Computed values

Cl6HfNi (R-3, No. 148) by r2SCAN+U -> degree of cancellation of the positive thermal expansivity contribution by negative-γ phonon modes at T = 300 K (Hubbard-corrected r2SCAN) 0.0 %, CLTE along the lowest-expansion direction (300 K, r2SCAN+U) 13.6 ppm/°C, maximum eigenvalue of the thermal expansion tensor at 300 K calculated with r²SCAN+U 24.8 ppm/°C
Li2O6SiTe (Pnn2, No. 34) by DD-r2SCANH with spin-orbit coupling -> theoretical bandgap 6.43 eV
AuCsO5Te (C2/m, No. 12) by DFT-r2SCAN -> formation enthalpy -1.02 eV per atom
F5Mn2 (C2/c, No. 15) by r2SCAN+U+rVV10 -> formation enthalpy -2.84 eV per atom